Computed values

At the DFT-r2SCAN level, LiCr5S8 (Cm) shows a formation energy of -1.08 eV atom⁻¹.
At the DFT-r2SCAN level, Y2Au4Ga3Ge (P-4m2) shows a formation energy of -0.61 eV atom⁻¹.